Compound, System, Functional, Average Rh–N(ring) bond length [Å], Average rhodium–hydroxide bond distance [Å], Average Rh–OH₂ bond length [Å], Number of hydrogen bonds donated to outer-sphere water molecules, H-bond count with outer waters (solute as acceptor)
aqueous [Rh(C3H4N2)(OH)(H2O)4]²⁺, "octahedral, singlet, ligand bound by 1 ring N, protonated at ring N; ligand, in any protonation state: pyrazole", B3LYP-D4/C-PCM with 12 explicit outer waters, 2.012, 2.013, 2.076, 10, 5